Simulation summary

We ran MACE-MPA-0 (machine-learned potential) on rhombohedral InGaNAs (R3m) (-2% biaxial strain in the (0001) plane) (remark: without LO-TO splitting) and found that its highest phonon wavenumber at q = 0 (without LO–TO splitting) is 458 1/cm.